Mg10ZnCdO12 (P-1) | rSCAN (remark: doubtful: it includes the strain energy of another functional's geometry) | energy relative to the composition-weighted average of Mg5ZnO6 and Mg5CdO6 in their C2/m forms 7.071 meV atom⁻¹